Simulation summary

Task: estimate the HISS result for O_i point defect near the interface of a-HfO₂ on a-InGaZn₄O₇ (0.5 Å into the amorphous InGaZn4O7 from interface 1, bonded to 1 Ga + 1 Hf + 1 O at charge 0, bonded to 1 Ga + 1 Hf + 2 Zn at charge -2) (remark: one site in one model; the glass itself may hold the carrier; the same calculation in HSE06 missed its lab check).
Answer: transition level above valence band of amorphous InGaZn4O7 (0/-2) 2.55 eV

Q: What does TASK give for H_i point defect near the interface of a-Al₂O₃ on a-InGaZn₄O₇ (host a-Al₂O₃, depth from interface 1: 4.0 Å, bonded neighbors: 1 O at q = +1, 2 Al at q = -1) (remark: one site in one model; one charge is only metastable; the same calculation in HSE06 missed its lab check)?
A: The transition level above valence band of amorphous InGaZn4O7 (+1/-1) is 2.95 eV.